Calculated properties

| compound | space group | case | functional | result |
|---|---|---|---|---|
| rhombohedral CS4Se3Y8 | R-3m, #166 | V(Se)[0], 32-atom simulation cell | r²SCAN | average outward displacement of the defect's nearest neighbors -0.056 Å; largest displacement of a host atom 0.071 Å |
| tetragonal Ag4BaPd2 | I4/mmm, #139 | V(Pd)[0], 28-atom simulation cell | r²SCAN | DOS near EF (about ±0.4 eV) 0.299 states/eV per atom |
| tetragonal ordered Ba0.5Ca0.5TaO3 | P4/mmm, #123 | V(Ca)[0], 40-atom simulation cell | rev-vdW-DF2 | DOS near EF (about ±0.4 eV) 0.224 states/eV per atom |
| BaPtTe | P63/mmc | neutral O interstitial, 24-atom cell | B1WC | highest spin moment of any atom 0.000 μB |
| TaRuRh2 | Cmcm | - | SOGGA | average volume per atom 14.1 A^3/atom |
| hexagonal Ca3N | P63/mcm, #193 | O(N), 1 out of 6 | r2SCAN+rVV10 | DOS near EF (about ±0.4 eV) 0.514 states/eV per atom |
| rhombohedral Ge3Nb2Ta3Ti | R3, #146 | - | PET-OMat-S (machine-learned potential) | heat of formation 0.02 eV/atom |
| tetragonal Ag5Cu3 | P4mm, #99 | Cd(Cu) (site 1 of 3), 1 out of 12 | r²SCAN | DOS near EF (about ±0.4 eV) 0.276 states/eV per atom |